formula, case, method, remark, result
pristine Ru(0001), "reaction tBuCOOH → C5H9O2* + H* (by C-H scission; tBuCOOH = pivalic acid), slab cell with a surface area of 1.01 nm²", optB88-vdW//r2SCAN+rVV10, not checked against measurements, reaction energy from the separated reactants to the adsorbed products -0.63 eV
Ir(CH2CHCH2)3* → Ir(CH2CHCH2)2(CH2CHCH)* + H* on Ir(111), -, RPBE//rev-vdW-DF2, this method puts whole depositions too far uphill, "surface reaction energy ΔE, each adsorbate in its own cell -1.51 eV"
a-Al2O3 slab with 7.2 surface OH per nm², "reaction [C2F3O2]* + MoO2Cl2 → Cl* + [C2F3O2]MoO2Cl* at a full inhibitor layer of CF3COOH (bound by CF3COOH + OH* → C2O2F3* + H2O; 3.6 per nm²), slab cell with a surface area of 1.11 nm²", optB88-vdW//r2SCAN+rVV10, not checked against measurements; a chelated product may be lower; one patch of a glass that a learned potential made; other bonds change too; the slab has a lower form, reaction energy from the separated reactants to the adsorbed products 0.22 eV
AlH(CH3)2 + RuCl4 → AlH(CH3)2Cl + RuCl3 reaction with all species adsorbed on Al-terminated RuAl(100), -, rev-vdW-DF2, this method puts whole depositions too far uphill; a bond is so stretched that an adsorbate may be little more than its pieces, "surface reaction energy ΔE, each adsorbate in its own cell -0.24 eV"
reaction Ta(N(CH3)2)* → Ta(CH3NCH2)* + H* on Al-terminated Al3Ta(110), -, r2SCAN+rVV10//rev-vdW-DF2, this method puts whole depositions too far uphill, "surface reaction energy ΔE, each adsorbate in its own cell 0.39 eV"
the reaction CH3CO* → CH3C* + O* on W(110), -, r2SCAN+rVV10//rev-vdW-DF2, not checked against measurements, "surface reaction energy ΔE, each adsorbate in its own cell -2.01 eV"
CH3C(O)NCH* → CH3C(O)NC* + H* on Rh(111), -, rev-vdW-DF2, not checked against measurements, "surface reaction energy ΔE, each adsorbate in its own cell -0.34 eV"
SiHF* → SiF* + H* on Mo(110), -, optB88-vdW//rev-vdW-DF2, not checked against measurements, "surface reaction energy ΔE, each adsorbate in its own cell -0.44 eV"
amorphous SiO2 with 4.1 OH per nm², "etch step (*O)3Si(OH) + HCl(g) + H2O(g) → (*O)3SiCl + H2O(g) + H2O(g) (HCl replacing OH, with H2O as the proton's relay), at a site where one Si atom starts bonded to O at 1.59, O at 1.61, O at 1.64, O at 1.65 Å, 1.45 nm² cell", rev-vdW-DF2//r2SCAN+rVV10, "not checked against measurements; one patch of a glass that a learned potential made; one site of one small amorphous model; the surface is metastable, as it has a lower form", "reaction energy ΔE = E(separated products) − E(separated reactants) 0.50 eV; reaction energy from the separated reactants to the separated products, at the best site found 0.39 eV; energy of the adsorbed product state with respect to the separated reactants -0.16 eV; desorption energy (E_des) of both product molecules 0.67 eV"
the reaction Ni(CH3N(CH2)CH2CH2N(CH3)CH3)* → Ni* + CH3N(CH2)CH2CH2N(CH3)CH3* on Al/Ni-terminated NiAl(110), -, rev-vdW-DF2, this method puts whole depositions too far uphill, "surface reaction energy ΔE, each adsorbate in its own cell 0.52 eV"
β-Si3N4(0001) with 6.0 OH and 6.0 NH per nm², "reaction O-[C3H9Si]* + Hf(NMe2)4 → O-Hf(NMe2)3* + [C3H9Si]NMe2 (Hf(NMe2)4 = tetrakis(dimethylamido)hafnium) at a full inhibitor layer of (dimethylamino)trimethylsilane (bound by SiMe3(NMe2) + H* → SiC3H9* + C2H7N; 2.0 per nm²), less one molecule per cell,, 1.50 nm² cell", rev-vdW-DF2//r2SCAN+rVV10, not checked against measurements; the separated products may be too high; the slab has a lower form, net reaction energy with reactants and products at infinite separation -0.57 eV
bare Cu(111), "reaction thiophene → C4H4S* (with its ring open), 0.88 nm² cell", optB88-vdW//r2SCAN+rVV10, not checked against measurements, reaction energy from the separated reactants to the adsorbed products -0.25 eV
pristine TiN(100), "reaction BuPO3H2 → O2P(OH)Bu* + H* (by O-H scission, with the H going to the surface's N; BuPO3H2 = butylphosphonic acid), slab cell with a surface area of 1.16 nm²", r2SCAN+rVV10, not checked against measurements, reaction energy from the separated reactants to the adsorbed products -2.67 eV
the reaction SiBr3Cl* → SiBr3* + Cl* on Si-terminated C49-TiSi2(021) (axes a < c < b), -, r2SCAN+rVV10//rev-vdW-DF2, not checked against measurements, "surface reaction energy ΔE, each adsorbate in its own cell -1.36 eV"
reaction Ru(acac)2(CO)2* + H* → Ru(acac)(CO)2* + Hacac* on Ru/Si-terminated CsCl-type RuSi(110), "Hacac: acetylacetone (enol), acac: acetylacetonate", rev-vdW-DF2, this method puts whole depositions too far uphill, "surface reaction energy ΔE, each adsorbate in its own cell -1.56 eV"
the reaction CHCHCHCC* → CHCHCH* + C2* on Si-terminated CoSi2(111), -, optB88-vdW//rev-vdW-DF2, not checked against measurements, "surface reaction energy ΔE, each adsorbate in its own cell 0.54 eV"
"cleavage of hydrogen from surface-bound SiH2, with SiH and H both staying adsorbed, on NbSi2(10-12) terminated by silicon", -, r2SCAN+rVV10//rev-vdW-DF2, not checked against measurements, "surface reaction energy ΔE, each adsorbate in its own cell -0.47 eV"
reaction ring-C6* → chain-C6* on Al/Co-terminated CoAl(110), "chain-C6: a chain of bare carbon atoms, ring-C6: a ring of bare carbon atoms", rev-vdW-DF2, not checked against measurements, "surface reaction energy ΔE, each adsorbate in its own cell -1.61 eV"
SiHCH3(a) → SiCH3(a) + H(a) on the Si-terminated (112) face of the tetragonal polymorph of WSi2, -, optB88-vdW//rev-vdW-DF2, not checked against measurements, "surface reaction energy ΔE, each adsorbate in its own cell -0.22 eV"
dissociation of adsorbed PF into adsorbed F and P on Al/Ir-terminated IrAl(110), -, r2SCAN+rVV10//rev-vdW-DF2, not checked against measurements; an adsorbate has partly split, "surface reaction energy ΔE, each adsorbate in its own cell 0.07 eV"
dissociation of adsorbed CH3 into adsorbed CH2 and H on the Al/Sc-terminated Al3Sc(111) surface, -, rev-vdW-DF2, not checked against measurements, "surface reaction energy ΔE, each adsorbate in its own cell -0.32 eV"
the reaction Si3H8* + Cl* → SiH3SiH2SiH2* + HCl* on Si-terminated hexagonal MoSi2(10-11), -, optB88-vdW//rev-vdW-DF2, not checked against measurements; a bond is so stretched that an adsorbate may be little more than its pieces, "surface reaction energy ΔE, each adsorbate in its own cell 0.54 eV"
organosilicate glass (SiCOH) with 25% of the bridging O atoms replaced by CH2 (Si32C16O48H32 supercell), "reaction Si-O + H2O → Si-OH + H-O of one molecule with one Si-O bond, one bond selected for low E_product, r = 1.62 Å, θ(Si–O–Si) = 162°, nearest neighbors of attacked Si: 4 O, of leaving O: 2 Si", PBE0-D3(BJ) on r2SCAN+rVV10 geometries, the same calculation in r2SCAN+rVV10 missed its lab check on reaction energies; the glass is a bond-switching model, reaction energy relative to the gas-phase molecule and the pristine glass (negative = exothermic) -0.34 eV
"cleavage of chlorine from surface-bound Ta(CH3)Cl, with Ta(CH3) and Cl both staying adsorbed, on TaSi2(10-12) terminated by silicon", -, optB88-vdW//rev-vdW-DF2, this method puts whole depositions too far uphill, "surface reaction energy ΔE, each adsorbate in its own cell 0.36 eV"